DFT results

Crystal	Symmetry	System	Method	Remark	Result
a free-standing (11-20) film of 10 cation layers cut from wurtzite (P63mc) ZnO	-	with 3 HF taken up on each face per 29 Å² cell	one-shot HSE06 on r2SCAN+rVV10 orbitals and geometries	this method missed its lab check; sensitive to the arrangement of H; the k-mesh can miss a band edge	ionization energy (IE) from the bulk VBM to the mean vacuum level of the two faces 7.87 eV
p(2×1)-O/Mo(110) (0.5 ML, threefold hollow)	-	C atom (in C2H5; bonded to 3 H and C) of reacted ZnEt2 (split into C2H5Zn (on Mo) and C2H5 (on Mo)), areal coverage of 0.89 per square nanometer	RPBE ΔSCF on r2SCAN+rVV10 geometries	not checked against measurements; other products may be lower	C 1s XPS chemical shift from C bound to 3 H and one C in gas-phase Zn(C2H5)2, with the work function of the surface before adsorption added -1.27 eV
amorphous mixed oxide of indium, gallium and zinc in the atomic proportions 1:4:1	-	interstitial H (charge 0; as H on metal; nearest metals Zn at 1.7 Å, Zn at 1.8 Å, Ga at 2.9 Å, Ga at 3.0 Å and In at 3.1 Å)	r²SCAN	not checked against measurements; a learned potential made the glass; the structure isn't a minimum in HSE06; this form is never the stable one in HSE06	In, Ga and H hyperfine-induced ESR width (SD of the full spectrum about its centre) 14.5 mT; rms EPR linewidth ΔB_rms (whole pattern, In, Ga and H hyperfine structure, top-contributing nucleus left out) 4.9 mT; unpaired-spin participation ratio relative to the cell size (about 170 atoms) 0.042
breakup of surface-bound SiClF into surface-bound SiF and Cl fragments on (021)-oriented, Si-terminated C49 TiSi2 (crystal axes chosen so that a < c < b)	-	-	r2SCAN+rVV10//rev-vdW-DF2	the same calculation in rev-vdW-DF2 missed its lab check	intrinsic activation energy of the surface step, from the adsorbed reactant 0.72 eV
H_i in a-In-Zn-O (In:Zn = 5:1)	-	-	DD-PBE0	a learned potential made the glass; not checked against measurements	SD over sites of the (+1/-1) CTL (hydridic H only at q = -1) 0.20 eV
ZnInGaO4 (IGZO)	R3m	vanadium incorporated on the zinc sublattice, chemical potentials referenced to the elemental phases	HSE06	a hybrid suits this metal reservoir poorly; not checked against measurements	defect formation energy E^f for a mid-gap Fermi level -4.48 eV; defect charge state q (E_F at midgap) 3 e; defect formation energy of the +3 charge state for E_F at the valence band edge -9.04 eV; defect formation energy of the +2 charge state for E_F at the valence band edge -7.49 eV; defect formation energy of the +1 charge state for E_F at the valence band edge -5.43 eV
Br⁺ fragment ion production via e⁻ + WCl3Br2 → WCl3Br + Br⁺ + 2e⁻ in the gas phase	-	-	ωB97M-V//ωB97X-D3(BJ)	not checked against measurements	thermochemical threshold E_th(0 K) 13.60 eV
the gas-phase dissociation SnMe3(NSi2H6) → SnMe2(NSi2H6) + CH3	-	-	B2GP-PLYP-D3(BJ)//ωB97X-D3(BJ)	not checked against measurements	ΔE_diss(0 K) 2.91 eV
3C-SiC	F-43m	Ba on Si's site, charge +2, 4 unpaired electrons	PBEsol (partly with r2SCAN force constants) + T-matrix	not checked against measurements; the defect's scattering is probably a little low; a weak resonance can come from the cell's size; leaves out scattering by the defect's spin or reorientation	resonance frequency for phonon scattering 2.9 THz
fourth intermediate in the aqueous cleavage of the Si-N bond of Si(NH2)3-NHSi(OH)3 (a cluster model of silicon nitride) by acid hydrolysis with H3O⁺	-	3 further explicit waters, etchant at 1 mol/L, associative path; at this point: adduct	B3LYP-D4/C-PCM	-	internuclear distance of the scissile Si–N bond to the leaving group 1.857 Å; interatomic distance between Si and O in the new bond 1.646 Å; angle between the newly bound group and the leaving group at the reaction center 111 °
gas-phase dissociative electron attachment e⁻ + SeCl(SMe) → SeCl + SMe⁻	-	-	CCSD(T)//ωB97X-D3(BJ)	not checked against measurements	thermochemical threshold E_th(0 K) 0.61 eV
gas-phase dissociation RuCp⁺ → Ru + Cp⁺	-	-	ωB97M-V//ωB97X-D3(BJ)	not checked against measurements; an atom's spin-orbit lowering may be too small	0 K dissociation energy 5.91 eV
cubic Laves phase Au2Pb	-	r2SCAN lattice parameters and atomic positions	HSE06	-	ballistic-limit conductance per cross-sectional area, current crossing the (001) plane 0.257 ×10¹⁵ S/m²; ballistic-limit conductance per cross-sectional area, current crossing the (110) plane 0.267 ×10¹⁵ S/m²; ballistic-limit conductance per cross-sectional area, current crossing the (111) plane 0.264 ×10¹⁵ S/m²
substitutional Si on the Ir site at the Σ3 (111)[1-10] symmetric tilt grain boundary of CsCl-type IrAl	-	Γ = 1/0.62 atoms/nm²	GGA-PBEsol	not checked against measurements	solute binding energy at the most stable site relative to a substitutional site in bulk IrAl, negative if bound -2.18 eV
otherwise H-covered Si(001)-2×1 with rebonded SB steps	-	reaction GeH2(g) → GeH2* (addition to dangling bonds; the Ge atom bridges the two sites) at the two atoms of the upper terrace's last dimer (bare Si and bare Si), 4.73 nm² cell	rev-vdW-DF2//r2SCAN+rVV10	not checked against measurements	reaction energy with the separated reactants as the zero of energy, to the product -2.80 eV
RP Sr4Ti3O10	-	(001) film at +2% biaxial strain, space group Aea2, the ideal Ruddlesden-Popper cell's axes a ≤ b	GGA-PBEsol	not checked against measurements	mean Ti polar displacement ⟨u_a⟩ 0.095 Å; average b-axis polar displacement of titanium atoms 0.095 Å; c component of the average Ti polar displacement 0.000 Å
free-standing defect-free H-phase MoS2 monolayer with one Al adatom, at 6% biaxial tensile strain	-	adsorption minimum, periodically repeated 81-atom sheet	r2SCAN+rVV10	the spin state depends on the k-mesh	highest occupied level relative to vacuum on the atom side -5.27 eV; LUMO level, with the atom-side vacuum level as zero -5.11 eV
the gas-phase dissociation Al(NCO)2 → Al(NCO) + NCO	-	-	ωB97M-V//ωB97X-D3(BJ)	not checked against measurements	ΔE_diss(0 K) 3.02 eV
Si-site-doped SiGe (F-43m) with 7.3×10²⁰ Ga atoms per cm³ (3.12% of that sublattice)	-	neutral dopants arranged periodically in an ordered alloy, fixed undoped r2SCAN cell, without spin-orbit interaction	r²SCAN	the same calculation in HSE06 missed its lab check	theoretical bandgap shift of the undoped host with the same number of holes and a uniform compensating background 0.016 eV; optical effective mass m*_opt of the dopant-free host with as many holes and a uniform neutralizing background 0.318 m0; unscreened plasmon energy of the undoped host at matched hole density in a homogeneous neutralizing background 1.78 eV
hydroxylated m-ZrO2(-111) with 4.5 × 10¹⁴ bridging OH/cm²	-	reaction O-H* + HfCl4 → O-HfCl3* + HCl at a full inhibitor layer of (dimethylamino)trimethylsilane (bound by SiMe3(NMe2) + H* → SiC3H9* + C2H7N; 3.0 per nm²), less one molecule per cell,, supercell area 1.33 nm², p_gas = 10 Pa	transition-state theory on optB88-vdW//r2SCAN+rVV10	not checked against measurements; with estimated vibrations	log10 of the site-normalized net reaction rate in s⁻¹ at 150 °C, with competing channels neglected 4.2; log10 of the site-normalized net reaction rate in s⁻¹ at 250 °C, with competing channels neglected 4.1; log10 of the site-normalized net reaction rate in s⁻¹ at 350 °C, with competing channels neglected 4.1
amorphous Si2N2O with 1.7 NH2, 3.4 OH and 3.4 NH per nm²	-	reaction NH2* + aniline → NHPh* + NH3 (surface group's replacement), 1.18 nm² cell	r2SCAN+rVV10	its edge-sharing tetrahedra may be unusually reactive; one patch of a glass that a learned potential made	newly formed Si–N bond distance in the final state 1.71 Å
ionization of aqueous C3H4N2 to C3H3N2⁻ and H⁺	-	ligand, in any protonation state: pyrazole	PBE0-D3(BJ)/SMD//B3LYP-D4 with 12 explicit outer waters	the method's mean absolute error on like measurements is 1.6 log units	pK_a at 25 °C 12.2
amorphous mixed oxide of indium, gallium and zinc in the atomic proportions 4:1:1	-	Ga atom (bonded to 4 O at 1.80 to 1.91 Å), quenched sample no. 1, free of defects	HSE06 on r2SCAN geometries	such values missed their lab check; a learned potential made the glass	nuclear quadrupole coupling constant C_Q of ⁷¹Ga 25.1 MHz
CHCCHC adsorbate on Ir(111)	-	-	optB88-vdW//rev-vdW-DF2	the same calculation in rev-vdW-DF2 missed its lab check	E_f (vs. CH4(g), H2(g)) 4.47 eV
first intermediate in the aqueous cleavage of the Si-Si bond of SiH(OSiH3)(SiH3)-SiH3 (a cluster model of silicon's native oxide) by F⁻	-	3 further explicit waters, etchant at 1 mol/L, associative path; at this point: adduct	ωB97M-V/SMD//B3LYP-D4	-	Wiberg bond index of the Si–Si bond to the leaving group 0.96; IAO-derived charge of the silicon center 0.69 e; IAO-derived partial atomic charge on the Si being displaced 0.36 e; Si–F Wiberg index for the newly created bond 0.14
gaseous Sn(CH2SiMe3)Cl3	-	name: trichloro(trimethylsilylmethyl)tin	ωB97M-V//ωB97X-D3(BJ)	-	change in anion energy upon geometry optimization from the neutral structure -1.52 eV
stack of MoSe2, MoSe2 and WSe2 (bottom to top) in AbA BcB CaC stacking	-	atomic planes listed from the bottom, A/B/C for anions, layers strained to share one in-plane unit cell	r2SCAN+rVV10	not checked against measurements	sheet density of electrons donated by layer 1 to layer 2 above 1.42 ×10¹² cm⁻²; sheet density of electrons donated by layer 2 to layer 3 above 0.46 ×10¹² cm⁻²
BiCl3 adsorbed on the bare (111) facet of Cu	-	coverage 1.14 per nm², reacted: split into Bi (on Cu) and 3 × Cl (on Cu), 3 Bi-Cl bonds opened	rev-vdW-DF2	the same calculation in r2SCAN+rVV10 missed its lab check; other products may be lower	ΔE_ads, reactive, from the gas phase (exothermic < 0) -3.12 eV
an interstitial O2 molecule in amorphous In-Ga-Zn oxide (In:Ga:Zn = 2:3:1)	-	charge 0, as a triplet O2 molecule, with O bonded to no metal, and O bonded to no metal	r²SCAN	a learned potential made the glass	O–O bond length 1.216 Å; highest defect-mode frequency in the harmonic, fixed-host approximation 1485 cm^-1; average Bader charge of those O atoms -0.09 e
the gas-phase dissociation NSi2H6⁻ → SiH3NSiH2⁻ + H	-	parent molecule: disilylaminyl radical	ωB97M-V//ωB97X-D3(BJ)	not checked against measurements	0 K dissociation energy 3.73 eV
gas-phase formation of Ta(SiCl3)Br4 and HBr from TaBr5 and SiHCl3 by silylation	-	-	PBE0-D3(BJ)//ωB97X-D3(BJ)	not checked against measurements	Δ‡H at 298 K (singlet PES, referenced to separated reactants) 118.5 kJ mol⁻¹
MgO (magnesia)	Fm-3m	lithium incorporated on the magnesium sublattice (Li_Mg), net charge -1 e	r²SCAN	-	distance between Li and its 6 nearest O neighbours 2.15 Å; force constant k of the Li–O stretch (6 nearest O atoms) -0.6 eV/Å²